Calculated properties

clean (111) surface of iridium, surface Ir atom (bonded to 9 Ir, and to O of the adsorbate; level with the adsorbate-free surface's top heavy atom; one of 2 alike) beside intact adsorbed W(CO)6, coverage 0.98 per nm² | RPBE ΔSCF on r2SCAN+rVV10 geometries (remark: its lab check passed, but had no case like this; at best metastable, as a reacted form is lower) | Ir 4f7/2 core-level binding energy relative to EF (calibrated against one experimental peak): 60.58 eV | Ir 4f7/2 CLS relative to the substrate component: -0.23 eV